[HSE06+D3(BJ)] HfZr3S8 in P2/m (remark: doubtful): m_e* = 0.65 m_0